MACE-MPA-0+D3(BJ) (machine-learned potential) run on wolframite-type gallium tantalate, ε_biax = +2.4% in the (001) plane finished: lowest optical phonon at the zone centre (negative if imaginary) = 98.31 cm⁻¹
CHGNet 0.3.0 (machine-learned potential) run on monoclinic Ru₂Co₂Ni (space group P2/m) finished: lowest optical phonon at the zone centre (negative if imaginary) = -40.64 cm⁻¹
r²SCAN run on rhombohedral RbGaC₂O₆ (space group R3̄), with the lattice vectors of RbAlC₂O₆ finished: lowest optical phonon at the zone centre (negative if imaginary) = 90.05 cm⁻¹, mean electronic relative permittivity = 2.656, long-wavelength refractive index (mean over directions) = 1.630, birefringence (extraordinary less ordinary index) = -0.190
PBEsol run on monoclinic Cu₂Al₂S₃Te (space group C2) finished: lowest optical phonon at the zone centre (negative if imaginary) = 69.41 cm⁻¹
HSE06 run on MgScInAl (space group Pmmm) finished: lowest optical phonon at the zone centre (negative if imaginary) = 141.5 cm⁻¹
MEAM (force field) run on tetragonal CoCu₅ (space group P4/mmm) finished: lowest optical phonon at the zone centre (negative if imaginary) = 82.15 cm⁻¹
PET-OMAD-S (machine-learned potential) run on rhombohedral Ir₄NiSi₂ (space group R3̄m), ε_biax = +4.5% in the (0001) plane finished: lowest optical phonon at the zone centre (negative if imaginary) = 77.47 cm⁻¹
PBEsol run on monoclinic Ca₂LaBiO₆ (space group C2/m), with the lattice vectors of Ca₂LaNbO₆ finished: lowest optical phonon at the zone centre (negative if imaginary) = -90.23 cm⁻¹, mean electronic relative permittivity = 4.585, long-wavelength refractive index (mean over directions) = 2.141